Computed values

Formula, Symmetry, System, Theory, Enthalpy relative to the P6222 structure [meV/atom]
carbon dioxide, "P42/mnm, no. 136", at 9 GPa, optB88-vdW, 663.8